Simulation summary

When orthorhombic HfNi6Pt6Ti3 (space group Fmm2) is calculated with PBEsol, the alloy formation enthalpy from the Pmmm parent compounds Ti2Pt3Ni3 and Hf2Pt3Ni3 is 6.157 meV atom⁻¹.